{"compound": "Ti₄Pt₄GeSi₃", "space_group": "R3m", "system": "V_Ti⁰ (site 1 of 4), relative to the pure elements, supercell of 36 atoms", "method": "BEEF-vdW", "remark": "doubtful: it includes the strain energy of another functional's geometry", "defect formation energy [eV]": 3.62}
{"compound": "Zr₃HfO₈", "space_group": "Pmm2", "system": "V_O⁰ (site 2 of 6), relative to the pure elements, supercell of 24 atoms", "method": "WC", "remark": "doubtful: it includes the strain energy of another functional's geometry", "defect formation energy [eV]": 6.26}
{"compound": "CrPd₆Sn", "space_group": "P4/mmm", "system": "V_Sn⁰, relative to the pure elements, supercell of 32 atoms", "method": "PET-OMat-S (machine-learned potential)", "defect formation energy [eV]": 3.03}
{"compound": "LiCu₃TiTe₄", "space_group": "P4̄3m", "system": "Li_Ti⁰, relative to the pure elements, supercell of 36 atoms", "method": "LDA", "remark": "doubtful: it includes the strain energy of another functional's geometry", "defect formation energy [eV]": 1.93}
{"compound": "Mg4In2N", "space_group": "I41/amd", "system": "neutral N vacancy, 28-atom cell, from the pure elements", "method": "HSE06", "remark": "doubtful: it includes the strain energy of another functional's geometry", "defect formation energy [eV]": 2.00}
{"compound": "Rb₃OI", "space_group": "P6₃/mmc", "system": "V_Rb⁰, relative to the pure elements, supercell of 30 atoms", "method": "HSE06", "remark": "doubtful: it includes the strain energy of another functional's geometry", "defect formation energy [eV]": 2.10}
{"compound": "Ba₂OsInO₆", "space_group": "Fm3̄m", "system": "Ba_In⁰, relative to the pure elements, supercell of 40 atoms", "method": "AM05", "remark": "not the ground state; doubtful: it includes the strain energy of another functional's geometry", "defect formation energy [eV]": -0.25}
{"compound": "Ti₄SiN₂", "space_group": "Cmcm", "system": "Ti_Si⁰, relative to the pure elements, supercell of 42 atoms", "method": "HSE06", "remark": "doubtful: it includes the strain energy of another functional's geometry", "defect formation energy [eV]": 3.32}
{"compound": "W₂Al₅", "space_group": "P4/mbm", "system": "Al_W⁰, W-rich limit, 42-atom supercell", "method": "HSE06", "remark": "doubtful: it includes the strain energy of another functional's geometry", "defect formation energy [eV]": 0.11}
{"compound": "RuIr₂NiAl₄", "space_group": "P4mm", "system": "V_Ir⁰ (8-fold site), relative to the pure elements, supercell of 32 atoms", "method": "PET-OMat-S (machine-learned potential)", "defect formation energy [eV]": 2.09}
{"compound": "Ca₂Ga₂Al₅", "space_group": "P4/mmm", "system": "Ga_Al⁰ (10-fold site), relative to the pure elements, supercell of 36 atoms", "method": "SOGGA", "defect formation energy [eV]": -0.17}
{"compound": "Zr₂WMoC₄", "space_group": "P2/m", "system": "V_Zr⁰ (site 1 of 2), relative to the pure elements, supercell of 32 atoms", "method": "PET-MAD-S 1.6 (machine-learned potential)", "defect formation energy [eV]": 4.84}
{"compound": "La2PtSe", "space_group": "P63/mmc", "system": "neutral Pt-on-Se antisite, 32-atom cell, from the pure elements", "method": "r2SCAN+SOC", "defect formation energy [eV]": 2.57}
{"compound": "ZrCuAl₂", "space_group": "C2/m", "system": "Cu_Al⁰, relative to the pure elements, supercell of 36 atoms", "method": "r2SCAN+rVV10", "remark": "doubtful: it includes the strain energy of another functional's geometry", "defect formation energy [eV]": 0.55}
{"compound": "Ge₂Si₃", "space_group": "I4̄m2", "system": "Geᵢ⁰, Si-rich limit, 50-atom supercell", "method": "SCAN+rVV10", "remark": "doubtful: it includes the strain energy of another functional's geometry", "defect formation energy [eV]": 4.03}
{"compound": "La₆CN₂O₃", "space_group": "C2/m", "system": "Laᵢ⁰, relative to the pure elements, supercell of 36 atoms", "method": "r2SCAN", "defect formation energy [eV]": 5.76}